## B3 AlSb, point defect Zn_Al, charge state -1, free-carrier scattering neglected, defect concentration 1 × 10²⁰ cm⁻³
r2SCAN + T-matrix and Boltzmann transport results
remark: this method missed its lab check on dopants that give free carriers; the defect's scattering is probably a little low
mean phonon-defect scattering rate from the force-constant change alone (0.5 THz): 0.0031 ns⁻¹
mean phonon-defect scattering rate from the force-constant change alone (1 THz): 0.064 ns⁻¹
mean phonon-defect scattering rate from the force-constant change alone (1.5 THz): 1.2 ns⁻¹
mean phonon-defect scattering rate from the force-constant change alone (2 THz): 8.7 ns⁻¹
mean phonon-defect scattering rate from the force-constant change alone (3 THz): 11 ns⁻¹

## dissociation step H2* → 2H* on the silicon-terminated (011) surface of PtSi (indexed with b < a < c)
harmonic transition-state theory on optB88-vdW//rev-vdW-DF2 results
remark: the same calculation in rev-vdW-DF2 missed its lab check on barriers
log10 of the forward rate constant in s⁻¹ (200 °C): 5.3
log10 of the forward rate constant in s⁻¹ (300 °C): 6.1
log10 of the forward rate constant in s⁻¹ (400 °C): 6.6
log10 of the backward rate constant in s⁻¹ (300 °C, per site at unit coverages): -1.0
log10 of the reaction probability per collision from the gas (300 °C): -5.5

## SiCl4(ads) → SiCl3(ads) + Cl(ads) on Si-terminated tetragonal WSi2(112)
RPBE//rev-vdW-DF2 results
remark: the saddle is mainly another motion than the bond's breaking
energy of the transition state relative to the gas-phase reactant: 0.99 eV

## isolated system of one neutral fluorine atom and one neutral tin atom, lowest potential curve found, separated-atom asymptote set to zero
scalar-relativistic ωB97M-V results
remark: not checked against measurements
interaction energy (0.5 Å apart): 902.1 eV
interaction energy (0.6 Å apart): 505.5 eV
interaction energy (0.7 Å apart): 298.6 eV
interaction energy (0.8 Å apart): 184.7 eV
interaction energy (0.9 Å apart): 117.7 eV
interaction energy (1 Å apart): 73.76 eV